DFT results

| crystal | symmetry | system | theory | remark | result |
|---|---|---|---|---|---|
| diamond-cubic Ge | Fd-3m | Si_{Ge}, neutral charge state, defect density 1×10²⁰ cm⁻³ | HSE06 (partly with r2SCAN force constants) + T-matrix and Boltzmann transport | the same calculation in r2SCAN missed its lab check | average mass-only phonon-defect scattering rate at 0.5 THz 0.0039 ns⁻¹; average mass-only phonon-defect scattering rate at 1 THz 0.064 ns⁻¹; average mass-only phonon-defect scattering rate at 1.5 THz 0.38 ns⁻¹; average mass-only phonon-defect scattering rate at 2 THz 2.4 ns⁻¹; average mass-only phonon-defect scattering rate at 3 THz 15 ns⁻¹; average mass-only phonon-defect scattering rate at 4 THz 21 ns⁻¹ |
| 3C-SiC | F-43m | Cr on Si's site, neutral, 2 unpaired electrons, 1e20 defects/cm³ | PBEsol (partly with r2SCAN force constants) + T-matrix and Boltzmann transport | the same calculation in r2SCAN missed its lab check; leaves out scattering by the defect's spin or reorientation; from a small supercell, whose images affect the defect strongly | average mass-only phonon-defect scattering rate at 2 THz 0.059 ns⁻¹; average mass-only phonon-defect scattering rate at 3 THz 0.36 ns⁻¹; average mass-only phonon-defect scattering rate at 4 THz 1.5 ns⁻¹; average mass-only phonon-defect scattering rate at 6 THz 19 ns⁻¹; average mass-only phonon-defect scattering rate at 8 THz 71 ns⁻¹; average mass-only phonon-defect scattering rate at 12 THz 33 ns⁻¹ |
| cubic C | Fd-3m | N_{C}, 1 × 10²⁰ cm⁻³ neutral defects, each with 1 unpaired spin | r2SCAN + T-matrix and Boltzmann transport | this method missed its lab check; leaves out scattering by the defect's spin or reorientation | average mass-only phonon-defect scattering rate at 4 THz 0.0012 ns⁻¹; average mass-only phonon-defect scattering rate at 6 THz 0.0063 ns⁻¹; average mass-only phonon-defect scattering rate at 8 THz 0.022 ns⁻¹; average mass-only phonon-defect scattering rate at 12 THz 0.14 ns⁻¹; average mass-only phonon-defect scattering rate at 16 THz 0.82 ns⁻¹; average mass-only phonon-defect scattering rate at 24 THz 2.8 ns⁻¹ |
| AlN | - | bismuth on the aluminum site, 1 × 10²⁰ neutral defects per cubic centimeter | HSE06 (partly with r2SCAN force constants) + T-matrix and Boltzmann transport | the same calculation in r2SCAN missed its lab check | average mass-only phonon-defect scattering rate at 2 THz 11 ns⁻¹; average mass-only phonon-defect scattering rate at 3 THz 270 ns⁻¹; average mass-only phonon-defect scattering rate at 4 THz 430 ns⁻¹; average mass-only phonon-defect scattering rate at 6 THz 79 ns⁻¹; average mass-only phonon-defect scattering rate at 8 THz 57 ns⁻¹; average mass-only phonon-defect scattering rate at 12 THz 77 ns⁻¹ |
| zinc-blende InP | F-43m | Mo_{In}, charge state +1, 2 unpaired electrons, free-carrier scattering neglected, defect concentration 1 × 10²⁰ cm⁻³ | HSE06 (partly with r2SCAN force constants) + T-matrix and Boltzmann transport | the same calculation in r2SCAN missed its lab check on dopants that give free carriers; leaves out scattering by the defect's spin or reorientation | average mass-only phonon-defect scattering rate at 0.5 THz 0.0012 ns⁻¹; average mass-only phonon-defect scattering rate at 1 THz 0.026 ns⁻¹; average mass-only phonon-defect scattering rate at 1.5 THz 0.24 ns⁻¹; average mass-only phonon-defect scattering rate at 2 THz 2.1 ns⁻¹; average mass-only phonon-defect scattering rate at 3 THz 5.7 ns⁻¹ |
| α-Ga2O3 | R-3c | N on O's site, charge -1, no free-carrier scattering, 1e20 defects/cm³ | r2SCAN + T-matrix and Boltzmann transport | this method missed its lab check on dopants that give free carriers | average mass-only phonon-defect scattering rate at 1.5 THz 0.00017 ns⁻¹; average mass-only phonon-defect scattering rate at 2 THz 0.00052 ns⁻¹; average mass-only phonon-defect scattering rate at 3 THz 0.0023 ns⁻¹; average mass-only phonon-defect scattering rate at 4 THz 0.0061 ns⁻¹; average mass-only phonon-defect scattering rate at 6 THz 0.0051 ns⁻¹; average mass-only phonon-defect scattering rate at 8 THz 0.092 ns⁻¹ |
| zinc-blende AlP | F-43m | Ge on P's site, charge -1, no free-carrier scattering, 1e20 defects/cm³ | r2SCAN + T-matrix and Boltzmann transport | this method missed its lab check on dopants that give free carriers | average mass-only phonon-defect scattering rate at 1 THz 0.086 ns⁻¹; average mass-only phonon-defect scattering rate at 1.5 THz 0.53 ns⁻¹; average mass-only phonon-defect scattering rate at 2 THz 2.3 ns⁻¹; average mass-only phonon-defect scattering rate at 3 THz 36 ns⁻¹; average mass-only phonon-defect scattering rate at 4 THz 57 ns⁻¹; average mass-only phonon-defect scattering rate at 6 THz 29 ns⁻¹ |
| alpha-Al2O3 | R-3c | Ru_{Al}, defects of charge -1 at 1 × 10²⁰ cm⁻³, no scattering by free electrons or holes | HSE06 (partly with r2SCAN force constants) + T-matrix and Boltzmann transport | the same calculation in r2SCAN missed its lab check on dopants that give free carriers | average mass-only phonon-defect scattering rate at 2 THz 0.72 ns⁻¹; average mass-only phonon-defect scattering rate at 3 THz 5.7 ns⁻¹; average mass-only phonon-defect scattering rate at 4 THz 41 ns⁻¹; average mass-only phonon-defect scattering rate at 6 THz 180 ns⁻¹; average mass-only phonon-defect scattering rate at 8 THz 79 ns⁻¹; average mass-only phonon-defect scattering rate at 12 THz 41 ns⁻¹ |